| Compound | Case | Functional | Remark | Substrate work function before coating [eV] |
|---|---|---|---|---|
| (110) face of bare niobium | ordered monolayer of the thiol C10H5F17S (R-SH → RS* + ½ H2, R = 1H,1H,2H,2H-perfluorodecyl), 3.26 molecules/nm², 1 per cell | optB88-vdW on rev-vdW-DF2 geometries | not checked against measurements; noisy by about 0.05 eV | 4.70 |